* 2H-aluminum nitride, vacancy-C pair (v_Al–C_N), in its lowest form at each charge: DD-r²SCAN (remark: not checked against measurements) lowest principal value of the force dipole tensor at defect charge q = -2, Fermi level at the top of the valence band (positive when it dilates the crystal) -12.5 eV, intermediate principal value of the elastic dipole tensor (positive = expansive) for charge state -2, Fermi level at the VBM 21.9 eV, maximum eigenvalue of the elastic dipole tensor Pij for q = -2 and EF = E_VBM (positive = expansive) 21.9 eV
* alpha-alumina, Si-on-Al substitution (Si_Al), in its lowest form at each charge: DFT (r2SCAN) (remark: not checked against measurements) lowest principal value of the force dipole tensor at defect charge q = +1, Fermi level at the top of the valence band (positive when it dilates the crystal) -7.0 eV, intermediate principal value of the elastic dipole tensor (positive = expansive) for charge state +1, Fermi level at the VBM -7.0 eV, maximum eigenvalue of the elastic dipole tensor Pij for q = +1 and EF = E_VBM (positive = expansive) 1.9 eV